Task: estimate the r2SCAN+rVV10 result for a F dopant on a Te site in rhombohedral germanium telluride.
Answer: shortest F–Ge separation, defect charge +1 1.84 Å, distance of the F atom from the lattice site, charge +1 0.82 Å, shortest F–Ge separation, defect charge -1 1.87 Å and distance of the F atom from the lattice site, charge -1 1.01 Å

Q: What does DD-RSH-CAM give for a F dopant on a Se site in orthorhombic germanium selenide?
A: The shortest F–Ge separation, defect charge +1 is 1.99 Å, the distance of the F atom from the lattice site, charge +1 is 0.83 Å, the shortest F–Ge separation, defect charge -1 is 1.81 Å and the distance of the F atom from the lattice site, charge -1 is 1.11 Å.

Q: What does r2SCAN+rVV10 give for a F dopant on a Se site in GeAsSe (Pnna)?
A: The shortest F–Ge separation, defect charge +1 is 1.93 Å, the distance of the F atom from the lattice site, charge +1 is 0.80 Å, the shortest F–Ge separation, defect charge 0 is 1.84 Å, the distance of the F atom from the lattice site, charge 0 is 0.81 Å, the shortest F–Ge separation, defect charge -1 is 1.86 Å and the distance of the F atom from the lattice site, charge -1 is 1.06 Å.